First-principles data

crystal	space group	system	functional	remark	result
α-cristobalite SiO₂(101) with 4.9 Q³ silanols/nm²	-	C atom (in a molecule with no bond to the surface; bonded to 3 H and N; one of 8 alike) of intact adsorbed Sn(NMe2)4, surface coverage 0.61 nm⁻²	PBEsol ΔSCF on r²SCAN+rVV10 geometries	not checked against measurements	C 1s core-level shift (CLS) referenced to C with 3 H and one N as bonded neighbors in the isolated Sn(NMe2)4 molecule 0.69 eV
Ge-doped rocksalt AlN with Ge on 12.5% of cation sites and charge-compensating cation vacancies on 4.17%	-	0 GPa, Al₄₀Ge₆N₄₈ quasirandom supercell, single configuration	HSE06 on r²SCAN+rVV10 geometries	not checked against measurements	valence band offset relative to the wurtzite phase (anion-aligned) -0.57 eV; CBM relative to wurtzite CBM (aligned at the anions) -0.22 eV
P/PtSi(011), Si-terminated, axes b < a < c	-	slab cell with a surface area of 1.58 nm²	optB88-vdW//rev-vdW-DF2	not checked against measurements	average formation energy per adsorbate at a coverage of 0.6 nm⁻², relative to gas-phase PH₃ and H₂ -0.19 eV; average formation energy per adsorbate at a coverage of 2.5 nm⁻², relative to gas-phase PH₃ and H₂ -0.49 eV; average formation energy per adsorbate at a coverage of 5.1 nm⁻², relative to gas-phase PH₃ and H₂ -0.48 eV; average formation energy per adsorbate at a coverage of 7.6 nm⁻², relative to gas-phase PH₃ and H₂ -0.51 eV; average formation energy per adsorbate at a coverage of 10.1 nm⁻², relative to gas-phase PH₃ and H₂ -0.46 eV
single Ta atom on S-deficient freestanding monolayer 1T-ZrS₂, with a closest pair of S atoms removed from the top and bottom surfaces	-	-	RPBE on r²SCAN+rVV10 geometries	the same calculation in r2SCAN+rVV10 missed its lab check; includes a lasting relaxation of the sheet; the empty opening is metastable	saddle-point energy for permeation relative to the free atom -4.34 eV; relative energy of the pass-through transition state (zero: adatom on pristine sheet) 0.99 eV
two-atom system of uncharged Sn and Ba in free space	-	lowest electronic state found, unrestricted calculation	scalar-relativistic CCSD(T)	unlike r2SCAN's	difference between the numbers of majority- and minority-spin electrons at 0.6 Å 4
monoclinic HfO2	P21/c	Sr on Hf's site, charge -2, atom: O with 2 Hf at 1.95 to 2.04 Å and 1 Sr at 2.29 Å, 2.3 Å from the defect	PBEsol ΔSCF on r²SCAN geometries	such values missed their lab check	O 1s BE shift referenced to the same crystallographic site in the pristine host -1.02 eV; O 1s BE shift referenced to the mean over O sites in the pristine host -1.26 eV
N on O's site in amorphous In-Ga-Zn oxide (In:Ga:Zn = 3:1:2)	-	at an O site originally bonded to In at 2.07 Å, In at 2.13 Å, In at 2.15 Å, Fermi level at the conduction band minimum, against ½N2 and ½O2	HISS	a learned potential made the glass; not checked against measurements, and a related check on crystals missed; one site in one model	defect formation energy E^f[X^q] for q = -1 4.93 eV
InGaZnO₄ in the amorphous phase	-	O atom (bonded to 1 Ga and 2 Zn; 3.25 Å from the defect) at an O vacancy (charge +2; the missing O was bonded to 1 In, 1 Ga and 1 Zn; nearest metals In at 2.2 Å, Ga at 2.4 Å, Zn at 2.7 Å, Zn at 2.8 Å and In at 3.2 Å)	r²SCAN	not checked against measurements; a learned potential made the glass; without the cell's charged background, about 0.2 eV higher per unit of positive charge; with the core hole its sign may differ	initial-state O 1s core-level binding energy shift relative to the O average in the defect-free film 0.06 eV; change in the atom's initial-state O 1s binding energy on introducing the defect 0.15 eV
gas-phase dissociative electron attachment e⁻ + InHMe → InH⁻ + CH3	-	-	r²SCAN-D4//ωB97X-D3(BJ)	not checked against measurements	0 K thermochemical limit for the reaction 0.66 eV
gas-phase reaction SnH3(tBu) → SnH4 + Me2C=CH2	-	-	transition-state theory on r²SCAN-D4//PBE0-D3(BJ)	not checked against measurements	log10 of the HPL rate constant k∞ in s⁻¹ at 200 °C -22.0; log10 of the HPL rate constant k∞ in s⁻¹ at 300 °C -15.8; log10 of the HPL rate constant k∞ in s⁻¹ at 400 °C -11.4
the fcc Ir(111) / C2/m CuAl(010) junction	-	listed from the bottom up, matched at 21:2 surface cells, strained by up to 1.6%, each crystal's close-packed rows turned from the last one's by 3°	GGA-PBEsol	the same calculation in r2SCAN missed its lab check; an idealized interface	W_ad (CuAl on Ir) 4.35 J/m²
a 4-atom Co cluster on θ-TaN(0001), with a full layer of NH in the places of the next N	-	unreacted with the surface	GGA-PBEsol	the same calculation in r2SCAN+rVV10 missed its lab check; a lower flat form between the capping groups may have been missed; its magnetic state differs between methods; an idealized termination	energy of the heaped or upright form less the flat-lying form -5.01 eV
amorphous In-Zn-O with In:Zn = 1:5	-	O atom (bonded to 2 In and 2 Zn at 2.00 to 2.23 Å), defect-free, melt-quenched sample 1	HSE06 on r²SCAN geometries	such values missed their lab check; a learned potential made the glass	¹⁷O quadrupole coupling C_Q (eQV_zz/h) -1.67 MHz
amorphous In-Ga-Zn oxide (In:Ga:Zn = 10:1:1)	-	O atom (neighbours In at 2.04 Å (which has 5 O), In at 2.22 Å (5 O), In at 2.24 Å (6 O); 2.84 Å from the defect) at an O vacancy holding one H (charge -1; as H on metal; the missing O was bonded to 4 In; nearest metals In at 2.2 Å, In at 2.4 Å, In at 2.5 Å, In at 2.6 Å and In at 2.6 Å)	r²SCAN	not checked against measurements; a learned potential made the glass; it may ionize in a larger cell; metals trap two of the electrons, and in HSE06 such forms are almost never as stable as charge +1; without the cell's charged background, about 0.2 eV higher per unit of positive charge; with the core hole its sign may differ	initial-state O 1s core-level binding energy shift relative to the O average in the defect-free film -0.01 eV; change in the atom's initial-state O 1s binding energy on introducing the defect 0.46 eV
gas-phase ligand exchange WH2Cp2 + SiH2Cl2 → WHCp2Cl + SiH3Cl	-	-	PBE0-D3(BJ)//ωB97X-D3(BJ)	not checked against measurements	activation enthalpy at 298 K relative to the separated reactants on the singlet surface 133.5 kJ/mol
heavily doped SiGe (F-43m) with 3.12% substitution of Si by Al ([Al] = 7.3×10²⁰ cm⁻³)	-	atomically ordered alloy, neutral dopants on a regular lattice, r2SCAN cell of the dopant-free crystal, SOC off	HSE06 on r²SCAN geometries	this method missed its lab check	calculated change in the gap between the host-like VBM and CBM on doping -0.074 eV